Computed values

gaseous VOF3 in the saturated vapor over solid VOF3, layered P21/c structure, 4 f.u. per primitive cell by rev-vdW-DF2 (remark: this method missed its lab check on differences between like compounds; melting and decomposition are ignored; the volume may be wrong, to judge by measurements; this functional's sublimation energies depend on the pseudopotentials) => mol. frac. at temp. where VP is 1 Torr 1
amorphous InGaZnO_x (In/Ga/Zn molar ratio 1/3/6), pristine, quenched model 2 by r2SCAN ΔSCF (remark: such values missed their lab check; a learned potential made the glass) => shift of the mean ΔBE (O 1s − In 3d) from its value in crystalline In₂O₃ 0.21 eV, change in the mean core-level separation E_b(O 1s) − E_b(Ga 2p) compared with the β-Ga₂O₃ crystal -0.16 eV, shift of the mean ΔBE (O 1s − Zn 2p) from its value in crystalline ZnO -0.25 eV